## aqueous equilibrium [TiO(OH)4]²⁻ + Cl⁻ + H⁺ ⇌ [TiO2Cl(OH)]²⁻ + 2 H2O
r2SCAN-D4/SMD//B3LYP-D4 with no outer waters and a literature proton hydration energy results
remark: not checked against measurements, and ωB97M-V/SMD's mean absolute error on binding constants is 8.1 log units
common logarithm of the reaction equilibrium constant at 25 °C: 10.6

## conversion of [TiO(C2O4)(OH)2]²⁻ and C2H2O4 to [Ti(C2O4)2(OH)2]²⁻ and H2O in the aqueous phase, ligand, in any protonation state: oxalate
LC-ωPBE-D3(BJ)/SMD//B3LYP-D4 with no outer waters results
remark: not checked against measurements, and ωB97M-V/SMD's mean absolute error on binding constants is 8.1 log units
common logarithm of the reaction equilibrium constant at 25 °C: 17.0

## ligand-exchange equilibrium [NbO(OH)4(H2O)]⁻ + HF ⇌ [NbOF(OH)3(H2O)]⁻ + H2O in water
LC-ωPBE-D3(BJ)/SMD//B3LYP-D4 with no outer waters results
remark: not checked against measurements, and ωB97M-V/SMD's mean absolute error on binding constants is 8.1 log units
common logarithm of the reaction equilibrium constant at 25 °C: 12.0

## reaction [WO2(OH)2(H2O)2] + C6H8O7 ⇌ [WO(C6H6O7)(OH)2] + 3 H2O in aqueous solution, ligand, in any protonation state: citrate
ωB97M-V/SMD//B3LYP-D4 with no outer waters results
remark: not checked against measurements, and ωB97M-V/SMD's mean absolute error on binding constants is 8.1 log units
common logarithm of the reaction equilibrium constant at 25 °C: 7.7
Δ_rG° at 25 °C: -44.1 kJ/mol